ordered ZrPtGa$_{0.5}$Al$_{0.5}$ (space group P$\bar{6}$m2), mercury on the gallium site, 1/6 substitution
functional: r2SCAN
lattice constant a: 4.484 Å
lattice constant c: 5.999 Å
mean distance from the doped site to its 3 nearest neighbours: 2.711 Å
change in volume per atom: 0.823 %

BeHg$_2$Te$_3$ (beryllium mercury telluride) (space group Cm), bismuth on the mercury site, 1/12 substitution
functional: r2SCAN
lattice constant a: 7.741 Å
lattice constant b: 13.32 Å
lattice constant c: 7.228 Å
mean distance from the doped site to its 4 nearest neighbours: 3.049 Å
change in volume per atom: 2.186 %

MgFeC2O6 (space group R-3), Al substituting for Fe, 1 in 4
functional: r2SCAN
lattice constant a: 4.634 Å
lattice constant c: 15.05 Å
mean distance from the doped site to its 6 nearest neighbours: 1.950 Å
change in volume per atom: -1.197 %

In2Ga3P4Sb (space group P1)
functional: r2SCAN
lattice constant a: 4.081 Å
lattice constant b: 4.081 Å
lattice constant c: 16.89 Å

Ni7Cu2 (space group P-31m)
functional: PBEsol
lattice constant a: 4.263 Å
lattice constant c: 6.039 Å
density: 9.400 g/cm³
mean distance to the nearest neighbour: 2.444 Å
shortest distance between two atoms: 2.436 Å

Hf$_5$TiN$_6$ (hafnium titanium nitride) (space group P2/m), carbon on the nitrogen site (site 4 of 4), 1/12 substitution
functional: r2SCAN
lattice constant a: 5.511 Å
lattice constant b: 3.185 Å
lattice constant c: 7.769 Å
mean distance from the doped site to its 6 nearest neighbours: 2.252 Å
change in volume per atom: 0.636 %

intermetallic RuAl$_2$ (space group Fddd), tellurium on the ruthenium site, 1/8 substitution
functional: r2SCAN
lattice constant a: 4.710 Å
lattice constant b: 8.151 Å
lattice constant c: 9.060 Å
mean distance from the doped site to its 10 nearest neighbours: 2.788 Å
change in volume per atom: 5.438 %

La$_2$FeGe$_4$ (lanthanum iron germanide) (space group Amm2)
functional: PBEsol
lattice constant a: 4.238 Å
lattice constant b: 4.326 Å
lattice constant c: 16.21 Å

intermetallic Ca$_2$PdAu$_3$Ga$_4$ (space group C222), silver on the gold site (4-fold site), 1/9 substitution
functional: r2SCAN
lattice constant a: 6.027 Å
lattice constant b: 6.080 Å
lattice constant c: 10.82 Å
mean distance from the doped site to its 4 nearest neighbours: 2.568 Å
change in volume per atom: 0.021 %

intermetallic Zr$_5$Fe$_2$Pd (space group I4/mcm)
functional: r2SCAN
lattice constant a: 7.271 Å
lattice constant c: 11.24 Å

ordered AlP$_{0.5}$Sb$_{0.5}$ (space group R3m), germanium on the antimony site (site 2 of 2), 1/8 substitution
functional: r2SCAN
lattice constant a: 4.079 Å
lattice constant c: 40.58 Å
mean distance from the doped site to its 4 nearest neighbours: 2.440 Å
change in volume per atom: -1.642 %

GeSiC$_3$ (space group Cm)
functional: r2SCAN
lattice constant a: 5.212 Å
lattice constant b: 16.13 Å
lattice constant c: 2.808 Å